DFT results

| Crystal | Space group | System | Method | Remark | Energy relative to the ordered R-3m structure [meV per atom] |
|---|---|---|---|---|---|
| Na2BrI | R-3m | P2/m configuration, 50% heteroatomic pairs | WC | doubtful: it includes the strain energy of another functional's geometry | 0.005 |
| YbLiTe2 | P4/mmm | - | r2SCAN | - | 102.4 |
| AuPd | Imma | - | r2SCAN | - | -9.394 |
| YAgPo2 | P4/mmm | - | LDA | doubtful: it includes the strain energy of another functional's geometry | 49.65 |
| CdSnPb2Te4 | R3m | R3m configuration, 30% heteroatomic pairs | MS-B86bl | doubtful: it includes the strain energy of another functional's geometry | 2.140 |
| Cr2Ti2HfN5 | R3m | R3m configuration, 30% heteroatomic pairs | r2SCAN | not the ground state; doubtful | 3.460 |
| La2AsSb | P4/mmm | - | RPA@r²SCAN | doubtful: it includes the strain energy of another functional's geometry | 26.02 |
| Ni2TeSe3 | Pm | - | MACE-MPA-0 (machine-learned potential) | doubtful: it includes the strain energy of another functional's geometry | -19.91 |